[r2SCAN+D3(BJ)] famatinite Cu3SbS4, Ru incorporated on the Sb sublattice, site fraction 1/4: density of states within about 0.4 eV of the Fermi level = 0.278 states/eV per atom
[r2SCAN+rVV10] trigonal Ba3Fe2InO9 (space group P-3m1), Zn incorporated on the Fe sublattice, site fraction 1/4: density of states within about 0.4 eV of the Fermi level = 0.293 states/eV per atom, spin polarisation near the Fermi level = -35.48 %, net spin moment of the cell = 10.74 μB, largest spin moment on one atom = 2.762 μB
[DFT (LDA)] trigonal HfCo3Al2 (space group P-3m1), Ir incorporated on the Co sublattice (next to 4 Al and 4 Hf), site fraction 1/18: density of states within about 0.4 eV of the Fermi level = 0.628 states/eV per atom, spin polarisation near the Fermi level = 7.88 %, net spin moment of the cell = 3.447 μB, largest spin moment on one atom = 0.254 μB
[DFT-PBEsol] cubic ScPdNi4 (space group F-43m), Y incorporated on the Sc sublattice, site fraction 1/4: density of states within about 0.4 eV of the Fermi level = 1.313 states/eV per atom